Calculated properties

1. aqueous [BiCl5(H2O)]²⁻, octahedral, singlet: B3LYP-D4/C-PCM with no outer waters shortest Bi–Cl bond length 2.655 Å, maximum bond length r_max(Bi–Cl) 2.767 Å, Bi–OH2 bond length 2.686 Å
2. [BiCl2(OH)(H2O)2] in aqueous solution, singlet complex with a distorted square-pyramidal structure: B3LYP-D4/C-PCM with no outer waters shortest Bi–Cl bond length 2.612 Å, maximum bond length r_max(Bi–Cl) 2.632 Å, Bi–O distance to the hydroxido ligand 2.136 Å, r_min(Bi–O_water) 2.642 Å, max. bismuth–water bond length r(Bi–O_w) 2.648 Å